When the gas-phase ion-pair formation e⁻ + Mo(O)MeCl → MoOCl⁺ + CH3⁻ + e⁻ is calculated with r²SCAN-D4//ωB97X-D3(BJ) (remark: not checked against measurements), the thermodynamic energy threshold E$_{thr}$ at 0 K is 11.16 eV. When dissociative electron capture by gaseous CH$_2$FI to give CH$_2$I + F⁻ is calculated with r²SCAN-D4//ωB97X-D3(BJ) (remark: not checked against measurements), the thermodynamic energy threshold E$_{thr}$ at 0 K is 1.18 eV. When the gas-phase dissociative electron attachment e⁻ + Ni(dmamp)2 → Ni(dmamp)⁻ + dmamp (dmamp: 1-dimethylamino-2-methyl-2-propoxo) is calculated with B2GP-PLYP-D3(BJ)//ωB97X-D3(BJ) (remark: not checked against measurements; the double hybrid and the other functionals disagree; a ground state's spin is unsure; an electronic state is unsure), the thermodynamic energy threshold E$_{thr}$ at 0 K is 4.92 eV. When the gas-phase dissociative electron attachment e⁻ + ZnMe(OAc) → Zn(OAc) + CH3⁻ is calculated with PBE0-D3(BJ)//ωB97X-D3(BJ) (remark: not checked against measurements), the thermodynamic energy threshold E$_{thr}$ at 0 K is 3.12 eV. We ran ωB97M-V//ωB97X-D3(BJ) on the gas-phase ion-pair formation e⁻ + ZrCp(NMe2)2 → Zr(NMe2)2⁺ + Cp⁻ + e⁻ (remark: not checked against measurements) and found that its thermodynamic energy threshold E$_{thr}$ at 0 K is 8.20 eV. We ran CCSD(T)//ωB97X-D3(BJ) on H-atom loss on electron ionization of gaseous BH(OH)$_2$ (products: B(OH)$_2$⁺ + H + 2 e⁻) (remark: not checked against measurements) and found that its thermodynamic energy threshold E$_{thr}$ at 0 K is 11.34 eV. When the gas-phase dissociative electron attachment e⁻ + TeBr → Te⁻ + Br is calculated with CCSD(T)//ωB97X-D3(BJ) (remark: not checked against measurements), the thermodynamic energy threshold E$_{thr}$ at 0 K is 0.26 eV. When the gas-phase dissociative ionization e⁻ + IrF3(OH) → IrF3⁺ + OH + 2 e⁻ is calculated with ωB97M-V//ωB97X-D3(BJ) (remark: not checked against measurements; includes a large, rough spin-orbit shift; a ground state's spin is unsure), the thermodynamic energy threshold E$_{thr}$ at 0 K is 13.97 eV. When the gas-phase ion-pair formation e⁻ + YH3 → YH2⁺ + H⁻ + e⁻ is calculated with CCSD(T)//ωB97X-D3(BJ) (remark: not checked against measurements), the thermodynamic energy threshold E$_{thr}$ at 0 K is 8.57 eV. We ran r²SCAN-D4//ωB97X-D3(BJ) on the dissociative (e,2e) reaction of gas-phase GeCl$_3$(OCH$_2$CF$_3$) leading to neutral GeCl$_3$ and structurally rearranged OCH$_2$CF$_3$⁺ (remark: not checked against measurements) and found that its thermodynamic energy threshold E$_{thr}$ at 0 K is 11.31 eV. When the gas-phase dissociative ionization e⁻ + GeH2Cl → GeHCl + H⁺ + 2 e⁻ is calculated with r²SCAN-D4//ωB97X-D3(BJ) (remark: not checked against measurements), the thermodynamic energy threshold E$_{thr}$ at 0 K is 15.65 eV. When the PBr$_2$ + Cl⁺ + 2e⁻ channel in the electron ionization of gas-phase PClBr$_2$ is calculated with CCSD(T)//ωB97X-D3(BJ) (remark: not checked against measurements), the thermodynamic energy threshold E$_{thr}$ at 0 K is 16.05 eV.